monoclinic HfO$_{2}$ in P2$_{1}$/c, No. 14, B interstitial, charge -2, spin 1/2, about C1 symmetry, nucleus: Hf with 7 O at 2.12 to 2.34 Å and 1 B at 2.26 Å, 2.26 Å from the atom with the most spin
functional: hybrid DFT (HSE06)
remark: hardly checked against measurements for such a metal; this charge is never the stable one; the orbital term is left out, and may be large; the isotropic part lacks core polarization
¹⁷⁷Hf A-tensor eigenvalue of smallest magnitude: 8.17 MHz
¹⁷⁷Hf principal hyperfine coupling constant (middle by magnitude): 9.66 MHz
¹⁷⁷Hf HFC principal value A$_{ii}$ (greatest in magnitude): 16.8 MHz